First-principles data

[r2SCAN on r2SCAN+rVV10 geometries] bare Ru(0001), surface Ru atom (bonded to 9 Ru, and to N of the adsorbate; 0.1 Å above the adsorbate-free surface's top heavy atom; one of 4 alike) beside the adsorbed product of the step N2H4 → NH2* + NH2* (N2H4 dissociates at its N-N bond), coverage 0.99 per nm² (remark: the product may have lower forms): Bader charge of Ru (ground state) = 0.14 e, Bader charge of Ru (with the core hole, counting its charge) = -0.15 e